According to r²SCAN+rVV10, In2Nb3Se4S2 (P-6m2) has an optical reflectivity R at 450 nm of 45 %, an optical reflectivity R at 550 nm of 42 %, an optical reflectivity R at 633 nm of 38 % and an optical reflectivity R at 650 nm of 38 %.

According to r²SCAN, ordered Hf1.5Ti0.5Cu (P4mm) has an optical reflectivity R at 450 nm of 55 %, an optical reflectivity R at 550 nm of 55 %, an optical reflectivity R at 633 nm of 55 % and an optical reflectivity R at 650 nm of 55 %.

According to r²SCAN, Sc2NiRh intermetallic (P4/mmm) has an optical reflectivity R at 450 nm of 31 %, an optical reflectivity R at 550 nm of 36 %, an optical reflectivity R at 633 nm of 50 % and an optical reflectivity R at 650 nm of 52 %.

According to r²SCAN, La6Ir2In intermetallic (C2/m) has an optical reflectivity R at 450 nm of 51 %, an optical reflectivity R at 550 nm of 54 %, an optical reflectivity R at 633 nm of 57 % and an optical reflectivity R at 650 nm of 58 %.

According to r²SCAN, Zr9In2Sn (P4/mmm) has an optical reflectivity R at 450 nm of 54 %, an optical reflectivity R at 550 nm of 56 %, an optical reflectivity R at 633 nm of 57 % and an optical reflectivity R at 650 nm of 58 %.

At the r²SCAN level, SrAgAu (Pnma) shows an optical reflectivity R at 450 nm of 64 %, an optical reflectivity R at 550 nm of 61 %, an optical reflectivity R at 633 nm of 56 % and an optical reflectivity R at 650 nm of 54 %.

At the r²SCAN+U level, Ba3ZnFe2O9 (P-3m1) shows an optical reflectivity R at 450 nm of 24 %, an optical reflectivity R at 550 nm of 25 %, an optical reflectivity R at 633 nm of 22 % and an optical reflectivity R at 650 nm of 22 %.

At the r²SCAN level, V4CrFe intermetallic (P4/mmm) shows an optical reflectivity R at 450 nm of 54 %, an optical reflectivity R at 550 nm of 56 %, an optical reflectivity R at 633 nm of 56 % and an optical reflectivity R at 650 nm of 57 %.